Co21Ge2B6 (Fm-3m): calculated and measured properties

Net moment. Calculations give 0.855 μB/atom with DFT (r2SCAN), 0.683 μB/atom with DFT-PBE and 0.649 μB/atom with DFT-PBEsol. Measurements give 0.406 μB (saturation moment per atom, tau (Cr23C6 type), per Co atom, extrapolated to 0 K and infinite field).

Lattice constant a. Calculations give 10.44 Å with DFT-PBE and 10.3 Å with DFT-PBEsol. In the lab it is 10.499 Å (Cr23C6 type (tau)).